When a layer of atomic F on the Si-terminated IrSi(011) surface (axes b < a < c, 10.2 F atoms/nm²) is calculated with BEEF-vdW on rescaled rev-vdW-DF2 geometries (remark: the same calculation in rev-vdW-DF2 missed its lab check on pure metals; metastable, as a structure with another adatom moved lies lower), the mean adsorption energy per F atom (F taken from gaseous HF minus ½ H2, negative if exothermic) is -0.91 eV.